DFT results

Compound & Symmetry & expt. & Functional & Remark & Result \\
\hline
GeSi$_4$As & R$\bar{3}$m & - & r2SCAN+D4 & - & calculated minimum direct band gap 0.88 eV \\
Tl2SrO2 & R-3m & - & HSE & - & calculated minimum direct band gap 2.67 eV; calculated E$_g$^SOC 2.35 eV; mass density 8.10 g/cc; E$_{hull}$ (compound itself excluded from the hull) -28 meV per atom \\
Li$_{20}$Al$_4$H$_7$F$_{25}$ & R3 & - & HSE & - & calculated minimum direct band gap 6.39 eV \\
ordered Ge$_{0.5}$Si$_{0.5}$ & P2$_1$ & Ge0.5Si0.5 (alloy, amorphous): optical gap 1.43 eV (film, hydrogenated a-Si,Ge:H, about 50 at.% Ge, magnetron sputtered, Tauc plot) & HSE & - & calculated minimum direct band gap 1.11 eV; calculated E$_g$^SOC 0.94 eV \\
Ru3BiSb5 & P21 & - & HSE & - & calculated minimum direct band gap 0.71 eV \\
caesium permanganate & Pnma & - & HSE & - & calculated minimum direct band gap 3.48 eV; calculated E$_g$^SOC 3.45 eV \\
CaNdAlO$_4$ & Cmmm & - & HSE & 4f levels left out & calculated minimum direct band gap 4.77 eV; calculated E$_g$^SOC 4.76 eV \\
LiAg$_4$F$_5$ & I4 & - & HSE & - & calculated minimum direct band gap 1.77 eV \\